HISS run on O vacancy with added H and F near the interface of amorphous Al2O3 on bixbyite In2O3(001), 0.0 Å past interface 1 into the bixbyite In2O3 (remark: one site in one model; shallow levels aren't counted) finished: thermodynamically stable charge state for all Fermi levels in the gap of bixbyite In2O3 = 2 e